| Crystal | Symmetry | System | Functional | Result |
|---|---|---|---|---|
| Fe2Co3Pt3 | P-4m2 | -2.4% uniaxial strain parallel to [001] | EAM (force field) | energy relative to the unstrained cell 1.358 meV/atom; uniaxial stress, positive in tension -1.327 GPa |
| CsNaF2 | R-3m | ε_biax = +0.5% in the (0001) plane | PET-OMAD-S+D3(BJ) (machine-learned potential) | energy relative to the unstrained cell 0.186 meV/atom; mean in-plane stress, positive in tension 0.322 GPa |